Simulation summary

| compound | case | functional | remark | out-of-plane IR intensity per cell [km/mol] |
|---|---|---|---|---|
| clean Si(100)-p(2×2) with buckled dimers | band of the rock of CH3 bonded to Si (the 3rd highest in wavenumber of 3 such; one mode per cell) at the reacting site after the step SiMe3(NMe2) → SiMe3* + NMe2*, cell area 1.2 nm² | r²SCAN+rVV10 | not checked against measurements; the product may have lower forms | 0.0 |